Simulation summary

HSE06 at r²SCAN's lattice predicts that a Ti dopant on a Si site adjacent to a Mg dopant on a Si site in beta-Si₃N₄ [P6₃/m] (charge -2, C1 symmetry, local vibrational mode: the 2nd highest of 4, mostly of atoms other than the defect's Mg) (remark: may lie within the host's longitudinal optical band) has a harmonic wavenumber of 1193 cm-1.

rev-vdW-DF2 gives the band of the C-C stretch of CH bonded to two C and Hf (mixed with the skeletal bend at Hf bonded to five C, N and two O; the lower in wavenumber of 2 such; one mode per cell) at the reacting site after the step O-H* + O-Hf(C5H5)(NMe2)2* → (O)2Hf(C5H5)(NMe2)* + HNMe2 (earlier: HfCp(NMe2)3 binds at O-H and loses NMe2 as HNMe2) on amorphous SiO₂ slab bearing 4.1 OH per square nanometer of surface (lateral cell size 1.5 nm²) (remark: such values missed their lab check in r2SCAN+rVV10; one small patch, and a learned potential made the glass; the product may have lower forms) a harmonic wavenumber of 1123 cm-1.

DFT (PBEsol) gives the band of the Si-Si stretch of SiH2 bonded to two Si (mixed with the Si-Si stretch of SiH3 bonded to Si; motion of the slab's own bonds; one mode per cell) at the reacting site after the step Si2H6(g) → Si2H5* + H* (at two bonded surface atoms (bare Si and bare Si)) on otherwise H-covered Si(110) (1.3 nm² cell) (remark: the product may have lower forms) a harmonic wavenumber of 477 cm-1.

rev-vdW-DF2 gives the band of the skeletal bend at Hf bonded to three Cl and three O (mixed with the bend of OH bonded to three Hf; antisymmetric Hf-O stretch of O bonded to three Hf; one mode per cell) at the reacting site after the step O-H* + HfCl4 → O-HfCl3* + HCl on hydroxylated monoclinic HfO₂(001) (bridging OH density 7.6 nm⁻²) (lateral cell size 1.1 nm²) (remark: such values missed their lab check in r2SCAN+rVV10; the product may have lower forms; less sure, as it couples to atoms that were held) a harmonic wavenumber of 545 cm-1.

HSE06 at r²SCAN's lattice gives H in an interstitial position adjacent to a Mg dopant on an Al site in sapphire (Al₂O₃) (charge +2, C1 symmetry, local vibrational mode: the highest of 3, mainly a stretch of O-H) (remark: rough, as the stretch pulls hard on its neighbours) a harmonic wavenumber of 3231 cm-1.

r2SCAN meta-GGA predicts that a vanadium dopant on a Si site adjacent to a Si-on-C antisite in 4H-SiC [P6₃mc] (4H polytype, charge +2, Cs symmetry, local vibrational mode: the highest of 5, mainly a stretch of C-Si) (remark: may lie within the host's longitudinal optical band) has a harmonic wavenumber of 993 cm-1, a harmonic wavenumber (³⁰Si in place of ²⁸Si at the defect's Si) of 985 cm-1 and a harmonic wavenumber (¹³C in place of ¹²C at a C 1.77 Å from the defect's Si) of 971 cm-1.

r2SCAN meta-GGA predicts that Fe on Ga's site next to Si on Ga's site in wurtzite GaN [P63mc] (charge +1, C1 symmetry, local vibrational mode: the 6th highest of 7, in a phonon gap) (remark: its lab check passed, but had no case like this) has a harmonic wavenumber of 397 cm-1 and a harmonic wavenumber (³⁰Si in place of ²⁸Si at the defect's Si) of 391 cm-1.

ωB97X-D3(BJ) gives gaseous CH2F⁺ (singlet, cation of: fluoromethyl radical) a harmonic wavenumber (mode 1 of 6 in ascending order) of 1249 cm-1, a harmonic wavenumber (mode 2 of 6 in ascending order) of 1294 cm-1, a harmonic wavenumber (mode 3 of 6 in ascending order) of 1450 cm-1, a harmonic wavenumber (mode 4 of 6 in ascending order) of 1618 cm-1, a harmonic wavenumber (mode 5 of 6 in ascending order) of 3061 cm-1 and a harmonic wavenumber (mode 6 of 6 in ascending order) of 3223 cm-1.